1. (101)-oriented alpha-cristobalite SiO2 with 4.9 Q3 Si-OH surface sites per nm², band of the O-H stretch of OH bonded to Si (one mode per cell) at the reacting site after the step Si-O-H* + HfCl4 → Si-O-HfCl3* + HCl (earlier: SiCl4 binds at O-H and loses Cl as HCl, then H2O replaces the grafted group's Cl with OH, releasing HCl (three times)), 1.6 nm² supercell: rev-vdW-DF2 (remark: not checked against measurements; the product may have lower forms) infrared intensity (per cell, field normal to the surface) 37 km/mol